{"formula": "cubic Al₃Sc (scandium trialuminide)", "sg": "No. 221", "case": "Os_Sc", "xc": "r²SCAN", "Bader charge of Os [e]": -3.95, "magnetic moment of Os [μB]": 0, "relaxation volume [Å³]": -5.8, "shortest Os-Al distance [Å]": 2.51}
{"formula": "hexagonal Ru (ruthenium)", "sg": "No. 194", "case": "(0001) cleavage with Os replacing Ru atoms at the fracture plane, 3.95 Os per nm² or 1 per 4 primitive cells of the plane, neutral cell, cut between atomic planes 2.13 Å apart, with Os in the crystal before cleaving", "xc": "r²SCAN", "Bader charge of Os [e]": -0.09, "shortest Os-Ru distance [Å]": 2.636}
{"formula": "PtAl2", "sg": "Fm-3m", "case": "Os migration by the vacancy mechanism, on Al's site, paired with a vacancy of Al", "xc": "r²SCAN", "Bader charge of Os (in the lowest state) [e]": -2.18, "magnetic moment of Os (in the lowest state) [μB]": 0, "relaxation volume (in the lowest state) [Å³]": -9.1, "shortest Os-Al distance (in the lowest state) [Å]": 2.56, "shortest Os-Pt distance (in the lowest state) [Å]": 2.93}
{"formula": "MoC", "sg": "P-6m2", "case": "Os migration by the vacancy mechanism, on C's site, paired with a vacancy of C", "xc": "r²SCAN", "Bader charge of Os (in the lowest state) [e]": -0.44, "magnetic moment of Os (in the lowest state) [μB]": 0, "relaxation volume (in the lowest state) [Å³]": 12.0, "shortest Os-C distance (in the lowest state) [Å]": 2.35, "shortest Os-Mo distance (in the lowest state) [Å]": 2.38}